DFT results

When ordered Cd0.6Zn0.4Se0.4Te0.6 (No. 160) (+1.5% biaxial strain in the (0001) plane) is calculated with hybrid DFT (HSE06), the V/N is 30.8 Å³ per atom.
We ran MACE-MPA-0 (machine-learned potential) on Rb3Tl2InO6 (C2/m) (remark: without LO-TO splitting) and found that its highest optical phonon frequency at Γ is 399 cm⁻¹.
We ran PET-OMAD-S (machine-learned potential) on B3Al4P3As4 (R3m) and found that its isotropic shear modulus μ (Hill approximation) is 50.41 GPa, its Hill-averaged Young's modulus is 127.6 GPa, its elastic constant C11 is 149.4 GPa, its elastic constant C12 is 53.02 GPa, its elastic constant C13 is 50.74 GPa and its elastic constant C33 is 217.9 GPa.
We ran hybrid DFT (HSE06) on ordered In0.6Al0.4P0.8Sb0.2 (No. 44) (-0.8% uniaxial strain along [100]) and found that its calculated E_g is 1.12 eV.
We ran DFT (r2SCAN) on K6H4IBr (C2/m) (remark: doubtful) and found that its hole effective mass m_h* harmonically averaged over directions is 5.332 mₑ.
When Ba2SnS4 (No. 40) is calculated with DFT (PBEsol), the wavenumber of the lowest-lying optical phonon at the Brillouin zone centre (negative if imaginary) is 39.02 cm⁻¹, the average high-frequency dielectric constant is 5.370 and the static refractive index n(0) averaged over directions is 2.317.
When Ni2Ga2Si (No. 12) is calculated with PBEsol+DMFT, the calculated E_g is 0.00 eV.
When CuAgZnSiSTe3 (No. 1) (+0.8% biaxial strain in the (001) plane) is calculated with DFT (PBEsol), the wavenumber of the lowest-lying optical phonon at the Brillouin zone centre (negative if imaginary) is 41.44 cm⁻¹.
When ZnScAlSe3Te (P1) is calculated with DFT (PBEsol), the calculated direct band gap is 1.497 eV.
We ran rVV10 on HfMoSe3Te (No. 156) and found that its isotropic shear modulus μ (Hill approximation) is 20.13 GPa, its Hill-averaged Young's modulus is 52.12 GPa, its elastic constant C11 is 120.0 GPa, its elastic constant C12 is 43.48 GPa, its elastic constant C13 is 12.74 GPa and its elastic constant C33 is 50.07 GPa.
We ran DFT (r2SCAN) on Mo2IrNi (No. 139) and found that its ab-plane ρ × λ is 7.428 10⁻¹⁶ Ω m² and its out-of-plane (c-axis) ρλ product is 16.16 10⁻¹⁶ Ω m².
When Ba3Ti2S6 (No. 139) (+1% biaxial strain in the (001) plane) is calculated with DFT (PBEsol), the near-Fermi-level density of states (DOS, window half-width ≈ 0.4 eV) is 0.631 states/eV per atom, the degree of spin polarisation around E_F is 12.56 %, the largest local spin magnetic moment μ_spin is 0.143 Bohr magnetons, the E_strain is 2.153 meV per atom and the mean in-plane normal stress in the tension-positive convention is 1.431 GPa.
We ran DD-r2SCANH on ZrSn2S3Se3 (No. 156) (+1% biaxial strain in the (0001) plane, other dimensions held) and found that its calculated E_g is 1.57 eV.
We ran DFT (PBEsol) on ordered W0.5Mo0.5Pt (No. 139) and found that its Debye characteristic temperature from elastic data is 397.1 K.
We ran DFT (PBEsol) on Mg3Zn3S2Se4 (No. 8) and found that its electron effective mass m* is 0.16 mₑ.
We ran DFT (PBEsol) on Pt2CdB (No. 164) (remark: doubtful: the cell is unstable against strain in DFT) and found that its elastic constant C11 is 147.1 GPa, its elastic constant C12 is 170.2 GPa, its elastic constant C13 is 151.3 GPa, its elastic constant C33 is 270.8 GPa and its elastic constant C44 is 39.49 GPa.
We ran HISS on Au4MnCu (P2/m) and found that its calculated E_g is 0.00 eV.
When ZrIrAuZn (No. 119) is calculated with BEEF-vdW, the formation energy from the elements is -0.47 eV atom⁻¹.
We ran DFT (r2SCAN) on KBa2SbO5 (No. 71) (on the lattice of KBa2BiO5) (remark: without LO-TO splitting) and found that its highest optical phonon frequency at Γ is 585 cm⁻¹.
We ran DFT (r2SCAN) on Ga6AlN7 (No. 119) and found that its volumetric mass density is 5.737 g/cm3, its average nearest-neighbor distance ⟨d_NN⟩ is 1.935 angstrom, its cell length a is 3.169 angstrom, its cell length c is 31.33 angstrom and its average distance from the N site to its 4 nearest neighbors is 1.940 angstrom.
When ordered MgS0.25Te0.75 (No. 38) is calculated with DFT-LDA, the bulk modulus K is 42 GPa.
When Al6P5As (P-4m2) is calculated with B3PW91, the calculated direct band gap is 2.698 eV.
We ran hybrid DFT (HSE06) on TiAuAl2 (No. 123) and found that its bulk modulus K is 135 GPa.
We ran hybrid DFT (HSE06) on Mo2WB6 (R-3m) and found that its bulk modulus K is 322 GPa.